DFT results

Compound; Symmetry; System; Functional; Result
HfMn2Zn3; P4/mmm; -; LDA; "electronic density of states near the Fermi level (within about 0.4 eV) 0.705 states/eV per atom; highest spin magnetic moment among all atomic sites 3.049 μ_B"
Ba2LuWO6; P4/mmm; -1% uniaxial strain along [100]; r2SCAN; "c 8.292 Å; density 8.303 g/cm3; average nearest-neighbor distance 2.187 Å; smallest first-neighbour distance of barium 2.881 Å; longest Ba–X distance (X = first-shell neighbor) 3.017 Å; avg. transverse strain ε_T 0.232 %"
TiCuB; P-3m1; -3% biaxial strain in the (0001) plane; PET-MAD-S 1.6 (machine-learned potential); average volume per atom 11.1 Å³ per atom
Tl4CdHgSi2Se8; P-42m; on the lattice of Tl4CdHgSi2Te8; SOGGA11-X; "photon energy at which the absorption coefficient reaches 10 μm⁻¹ 3.656 eV; R(589 nm) 17.85 %; refractive index n (λ = 589 nm) 2.463; refractive index n (λ = 193 nm) 2.371; k at 193 nm 1.431"